amorphous HfO2 with 6.7 OH/nm², reaction [C4H10O3P]H* + Ru(EtCp)2 → [C4H10O3P]Ru(EtCp)* + EtCpH (Ru(EtCp)2 = bis(ethylcyclopentadienyl)ruthenium) at a full inhibitor layer of butylphosphonic acid (bound by BuPO3H2 + OH* → PC4H10O3* + H2O; 3.3 per nm²), 1.19 nm² periodic slab model; rev-vdW-DF2//r2SCAN+rVV10 (remark: not checked against measurements; one patch of a glass that a learned potential made); reaction energy to the adsorbed products, relative to the separated reactants 1.07 eV; reaction energy from the separated reactants to the separated products 1.86 eV
fragmentation of gas-phase AlF(OH)2⁺ to OH⁺ and neutral AlF(OH); ωB97M-V//ωB97X-D3(BJ) (remark: not checked against measurements); dissociation energy D_0 7.09 eV